First-principles data

compound  system  method  remark  highest occupied level relative to vacuum on the atom side [eV]  LUMO energy relative to the vacuum level on the atom's side [eV]
single In atom on unsupported pristine trigonal-prismatic (1H) monolayer MoS2 at 2% equibiaxial tensile strain  where it lands, in a periodic sheet of 81 atoms  HSE06+rVV10 on r2SCAN+rVV10 geometries  the spin state depends on the k-mesh  -4.47  -4.15
one potassium atom on free-standing monolayer 1H-MoSe2 with a vacancy of one molybdenum and three of its selenium neighbours (cut from the upper face)  where it lands from above, in a periodic sheet of 77 atoms  HSE06+rVV10 on r2SCAN+rVV10 geometries  -  -4.93  -3.91
one vanadium atom on an unsupported 1H-WSe2 monolayer with two neighbouring columns of selenium removed  where it lands, in a periodic sheet of 77 atoms  HSE06+rVV10 on r2SCAN+rVV10 geometries  -  -5.27  -4.20
Sr/1H-MoTe2 monolayer with one upper-face Te monovacancy (one Sr atom, no substrate)  where it lands from above, in a periodic sheet of 62 atoms  r2SCAN+rVV10  -  -4.38  -3.47